Compound	Space group	System	Theory	Remark	Result
monoclinic HfO₂	-	N–Ta complex (NO–TaHf), charge -1, spin 1/2, on the O site with 4 Hf at a mean 2.20 Å, about C1 symmetry, nucleus: N with 3 Hf at 2.11 to 2.16 Å and 1 Ta at 2.12 Å, part of the defect, 2.12 Å from the atom with the most spin	PBEsol on HSE06 geometries	-	¹⁴N Fermi contact hyperfine constant -1.63 MHz; axial part b of the ¹⁴N hyperfine interaction (A∥ = a_iso + 2b) 1.20 MHz; ¹⁴N nuclear quadrupole coupling constant -0.74 MHz; spin-up minus spin-down electron count in the atom's Voronoi cell 0.029 electrons
wurtzite GaN	P63mc	In on Ga's site next to a vacancy of Ga, charge 0, spin 3/2, about Cs symmetry, nucleus: N with 3 Ga at 1.92 to 1.93 Å, 3.61 Å from the atom with the most spin, mean of 2 alike	r²SCAN on HSE06 geometries	in a test radical the isotropic part was over 25% off the all-electron value	¹⁴N Fermi contact hyperfine constant 19.6 MHz; axial part b of the ¹⁴N hyperfine interaction (A∥ = a_iso + 2b) 11.7 MHz
BN	F-43m	C on B's site next to O on N's site, charge -1, spin 1/2, about Cs symmetry, nucleus: N with 4 B at 1.52 to 1.57 Å, 3.53 Å from the atom with the most spin, mean of 2 alike	hybrid DFT (HSE06)	-	¹⁴N Fermi contact hyperfine constant 6.16 MHz; axial part b of the ¹⁴N hyperfine interaction (A∥ = a_iso + 2b) 0.47 MHz; ¹⁴N nuclear quadrupole coupling constant -0.39 MHz; asymmetry of the EFG tensor 0.15; spin-up minus spin-down electron count in the atom's Voronoi cell 0.008 electrons; atomic s spin population ρ_s (PAW sphere) 0.002 electrons
AlN	-	Be–Hf complex (BeAl–HfAl), charge -1, spin 1/2, about C1 symmetry, nucleus: N with 4 Al at 1.87 to 1.90 Å, 3.5 Å from the atom with the most spin	hybrid DFT (HSE06)	-	¹⁴N Fermi contact hyperfine constant 18.2 MHz; axial part b of the ¹⁴N hyperfine interaction (A∥ = a_iso + 2b) 1.25 MHz; ¹⁴N nuclear quadrupole coupling constant -0.11 MHz; asymmetry of the EFG tensor 0.85; spin-up minus spin-down electron count in the atom's Voronoi cell 0.036 electrons; atomic s spin population ρ_s (PAW sphere) 0.006 electrons
β-Si₃N₄	-	Tc substitutional on Si (TcSi), charge -2, spin 1/2, about C1 symmetry, nucleus: N with 2 Si at 1.64 Å and 1 Tc at 2.05 Å, 2.05 Å from the atom with the most spin	PBEsol on HSE06 geometries	-	¹⁴N Fermi contact hyperfine constant 0.06 MHz; axial part b of the ¹⁴N hyperfine interaction (A∥ = a_iso + 2b) 2.57 MHz; spin-up minus spin-down electron count in the atom's Voronoi cell 0.059 electrons
zircon-type ZrSiO₄	-	F–N complex (FO–NO), charge -1, spin 1/2, about Cs symmetry, nucleus: N with 1 Si at 1.63 Å and 2 Zr at 2.06 to 2.15 Å, part of the defect, 4.63 Å from the atom with the most spin	r²SCAN on HSE06 geometries	this charge is never the stable one; in a test radical the isotropic part was over 25% off the all-electron value	¹⁴N Fermi contact hyperfine constant -0.05 MHz; axial part b of the ¹⁴N hyperfine interaction (A∥ = a_iso + 2b) 0.04 MHz
cubic Y₂O₃	Ia3̄	N–vacancy complex (NO–VO), charge +2, spin 1/2, about C1 symmetry, nucleus: N with 4 Y at 2.21 to 2.89 Å, part of the defect and with the most spin	DD-PBE0 on HSE06 geometries	-	¹⁴N Fermi contact hyperfine constant 14.9 MHz; axial part b of the ¹⁴N hyperfine interaction (A∥ = a_iso + 2b) 36.1 MHz; ¹⁴N nuclear quadrupole coupling constant 6.26 MHz; spin-up minus spin-down electron count in the atom's Voronoi cell 0.876 electrons
monoclinic Ga₂O₃	-	Li–N complex (LiGa–NO), charge 0, spin 1/2, on the O site with 3 Ga at a mean 1.91 Å and the Ga site with 6 O at a mean 2.00 Å, about C1 symmetry, nucleus: N with 1 O at 1.36 Å and 2 Ga at 1.94 to 2.11 Å, part of the defect and with the most spin	hybrid DFT (HSE06)	-	¹⁴N Fermi contact hyperfine constant 37.3 MHz; axial part b of the ¹⁴N hyperfine interaction (A∥ = a_iso + 2b) 38.0 MHz; ¹⁴N nuclear quadrupole coupling constant -5.19 MHz; asymmetry of the EFG tensor 0.86; spin-up minus spin-down electron count in the atom's Voronoi cell 0.721 electrons; atomic s spin population ρ_s (PAW sphere) 0.022 electrons
Si₂N₂O	Cmc2₁	B–N complex (BSi–NO), charge -1, spin 1/2, about C1 symmetry, nucleus: N with 1 B at 1.60 Å and 2 Si at 1.71 Å, 2.52 Å from the atom with the most spin	PBEsol on HSE06 geometries	-	¹⁴N Fermi contact hyperfine constant 4.19 MHz; axial part b of the ¹⁴N hyperfine interaction (A∥ = a_iso + 2b) 3.16 MHz; ¹⁴N nuclear quadrupole coupling constant -2.00 MHz; spin-up minus spin-down electron count in the atom's Voronoi cell 0.059 electrons
rutile GeO₂	-	N–N complex (NO–NO), charge -1, spin 1/2, about C1 symmetry, nucleus: N with 3 Ge at 1.82 to 1.83 Å, part of the defect, 2.7 Å from the atom with the most spin	hybrid DFT (HSE06)	-	¹⁴N Fermi contact hyperfine constant 8.79 MHz; axial part b of the ¹⁴N hyperfine interaction (A∥ = a_iso + 2b) 4.76 MHz; ¹⁴N nuclear quadrupole coupling constant -3.83 MHz; asymmetry of the EFG tensor 0.06; spin-up minus spin-down electron count in the atom's Voronoi cell 0.085 electrons; atomic s spin population ρ_s (PAW sphere) 0.004 electrons